interstitial K in amorphous Ta36Si14N50, relaxed from the largest voids, site-averaged by r2SCAN (remark: this method missed its lab check; a learned potential made the glass; the glass settled further at some sites; single hops understate the barrier to diffusion) → barrier of the easiest single hop 2.34 eV, solution energy at the easiest hop's saddle (against bulk K) 3.56 eV
interstitial Cu in amorphous Ru46W28N26, relaxed from the largest voids, site-averaged by RPBE on r²SCAN geometries (remark: the same calculation in r2SCAN missed its lab check; a learned potential made the glass; the glass settled further at some sites; single hops understate the barrier to diffusion) → barrier of the easiest single hop 1.12 eV, solution energy at the easiest hop's saddle (against bulk Cu) 1.62 eV
interstitial Zn in amorphous TaC, relaxed from the largest voids, site-averaged by RPBE on r²SCAN geometries (remark: the same calculation in r2SCAN missed its lab check; a learned potential made the glass; the glass settled further at some sites; other atoms move most in some hops; single hops understate the barrier to diffusion) → barrier of the easiest single hop 1.57 eV, solution energy at the easiest hop's saddle (against bulk Zn) 1.96 eV
interstitial Bi in amorphous Ta2N, relaxed from the largest voids, site-averaged by PBEsol on r²SCAN geometries (remark: the same calculation in r2SCAN missed its lab check; a learned potential made the glass; the glass settled further at some sites; single hops understate the barrier to diffusion) → barrier of the easiest single hop 2.74 eV, solution energy at the easiest hop's saddle (against bulk Bi) 3.51 eV